Within ωB97X-D3(BJ), the vapor-phase ligand metathesis of WH(O)F3 with BH3 giving WH2(O)F2 and BH2F is found to have a W-H distance (new bond, first product) of 1.69 Å, a W-H Mayer BO (bond formed, product 1) of 0.95, a Hirshfeld partial charge on the W atom of the first product of 0.80 e, a new B–F bond length in the second product of 1.32 Å, a Mayer bond order of the second product's new boron–fluorine bond of 1.21 and a Hirshfeld atomic charge of B in the second reaction product of 0.26 e.